| Crystal | Space group | Case | Functional | Remark | Result |
|---|---|---|---|---|---|
| Hf2WCN2 | P3m1 | - | PBEsol | without LO-TO splitting | highest Γ-point phonon frequency 710 cm^-1 |
| ScAuO₂ (scandium gold oxide) | P6₃/mmc | using the ScAgO₂ cell parameters | rev-vdW-DF2 | - | calculated electronic band gap 1.65 eV |